zincblende Ge0.5Si0.5, Pt_Ge, ordered structure, neutral charge state by PBEsol (partly with r2SCAN force constants) + T-matrix (remark: not checked against measurements; rough, as its electronic state depends on the k-points; the real, disordered material conducts heat much less well; rough, as an atom is too loosely held to be harmonic; the force constants are rough) -> resonant frequency of phonon–defect scattering 0.65 THz
wurtzite BeO (space group P63mc), Mg on Be's site, neutral by r2SCAN + T-matrix (remark: not checked against measurements) -> resonant frequency of phonon–defect scattering 6.6 THz
zincblende aluminum phosphide, Ga_Al, neutral charge state by r2SCAN + T-matrix (remark: not checked against measurements) -> resonant frequency of phonon–defect scattering 3.1 THz
beta-gallium oxide, V_O, O site, CN = 4, charge state 0 by r2SCAN + T-matrix (remark: not checked against measurements; a lower structure may have been missed; this charge state may not be the stable one) -> resonant frequency of phonon–defect scattering 2.2 THz
3C-SiC (space group F-43m), Sn on Si's site, neutral by PBEsol (partly with r2SCAN force constants) + T-matrix (remark: not checked against measurements; from a small supercell, whose images affect the defect strongly) -> resonant frequency of phonon–defect scattering 4.4 THz
magnesium oxide, Se_O, neutral charge state by PBEsol (partly with r2SCAN force constants) + T-matrix (remark: not checked against measurements) -> resonant frequency of phonon–defect scattering 4.9 THz
indium phosphide, I_P, net charge +2 e by PBEsol (partly with r2SCAN force constants) + T-matrix (remark: not checked against measurements; the defect's scattering is probably a little low; a weak resonance can come from the cell's size) -> resonant frequency of phonon–defect scattering 1.3 THz
beta-Si3N4 (space group P63/m), Fe on Si's site, charge -1, 5 unpaired electrons by r2SCAN + T-matrix (remark: not checked against measurements; the defect's scattering is probably a little low; a weak resonance can come from the cell's size; leaves out scattering by the defect's spin or reorientation; this method makes the pure crystal's conductivity far too high) -> resonant frequency of phonon–defect scattering 5.2 THz
diamond cubic Si (space group Fd-3m), interstitial Fe, charge +1, 3 unpaired electrons by r2SCAN + T-matrix (remark: not checked against measurements; leaves out scattering by the defect's spin or reorientation; rough, as its electronic state depends on the k-points) -> resonant frequency of phonon–defect scattering 2.6 THz
zinc oxide, S_O, neutral charge state by PBEsol (partly with r2SCAN force constants) + T-matrix (remark: not checked against measurements) -> resonant frequency of phonon–defect scattering 2.4 THz
carbon (space group Fd-3m, cubic), Ge_C, neutral charge state by PBEsol (partly with r2SCAN force constants) + T-matrix (remark: not checked against measurements) -> resonant frequency of phonon–defect scattering 8.5 THz
zincblende boron phosphide (space group F-43m, cubic), W_B, +1 charge state with 2 unpaired e⁻ by PBEsol (partly with r2SCAN force constants) + T-matrix (remark: not checked against measurements; leaves out scattering by the defect's spin or reorientation; from a small supercell, whose images affect the defect strongly) -> resonant frequency of phonon–defect scattering 2.5 THz
gallium phosphide, V_P, net charge +1 e by HSE06 (partly with r2SCAN force constants) + T-matrix (remark: not checked against measurements; the defect's scattering is probably a little low; a weak resonance can come from the cell's size; a lower structure may have been missed; this charge state may not be the stable one; rough, as an atom is too loosely held to be harmonic) -> resonant frequency of phonon–defect scattering 1.2 THz
gallium arsenide, C_Ga, electrically neutral, paramagnetic with 1 unpaired e⁻ by HSE06 (partly with r2SCAN force constants) + T-matrix (remark: not checked against measurements; leaves out scattering by the defect's spin or reorientation; the change in the bonds probably reaches beyond the atoms calculated; from a small supercell, whose images affect the defect strongly) -> resonant frequency of phonon–defect scattering 3.6 THz
germanium, Y_Ge, defect charge +1, Y relaxes away from the ideal site by HSE06 (partly with r2SCAN force constants) + T-matrix (remark: not checked against measurements; from a small supercell, whose images affect the defect strongly; rough, as an atom is too loosely held to be harmonic) -> resonant frequency of phonon–defect scattering 0.87 THz
ZnInGaO4 (space group R3m), H on O's site, ordered model, (1 Ga + 3 Zn)-coordinated O site, charge +1 by r2SCAN + T-matrix (remark: not checked against measurements; the defect's scattering is probably a little low; a weak resonance can come from the cell's size; the real, disordered material conducts heat much less well) -> resonant frequency of phonon–defect scattering 2.3 THz
aluminum nitride, Mn_Al, neutral charge state, spin magnetic moment 4 μB by r2SCAN + T-matrix (remark: not checked against measurements; leaves out scattering by the defect's spin or reorientation) -> resonant frequency of phonon–defect scattering 5.1 THz
corundum (alumina), Nb_Al, net charge +2 e by r2SCAN + T-matrix (remark: not checked against measurements; the defect's scattering is probably a little low; a weak resonance can come from the cell's size) -> resonant frequency of phonon–defect scattering 4.3 THz
cubic BAs (space group F-43m), Mo on B's site, charge +1, 2 unpaired electrons by HSE06 (partly with r2SCAN force constants) + T-matrix (remark: not checked against measurements; leaves out scattering by the defect's spin or reorientation; from a small supercell, whose images affect the defect strongly) -> resonant frequency of phonon–defect scattering 2.5 THz
zinc-blende AlAs (space group F-43m), interstitial Fe, neutral, 2 unpaired electrons by PBEsol (partly with r2SCAN force constants) + T-matrix (remark: not checked against measurements; leaves out scattering by the defect's spin or reorientation) -> resonant frequency of phonon–defect scattering 4.1 THz
gallium nitride, Ni_i, +2 charge state with 2 unpaired e⁻ by PBEsol (partly with r2SCAN force constants) + T-matrix (remark: not checked against measurements; the defect's scattering is probably a little low; a weak resonance can come from the cell's size; leaves out scattering by the defect's spin or reorientation) -> resonant frequency of phonon–defect scattering 2.8 THz